Simulation summary

compound; system; method; remark; relative ideal tensile strength change compared with the pristine crystal tensioned along the same axis in its primitive cell [%]
Σ3 (110) twist grain boundary in bcc Mo; pulled along its normal at 0 K with the lateral lattice held, 39-site bicrystal 2.7 Å across at its narrowest with boundaries 15 Å apart; r²SCAN; not checked against measurements; -10.5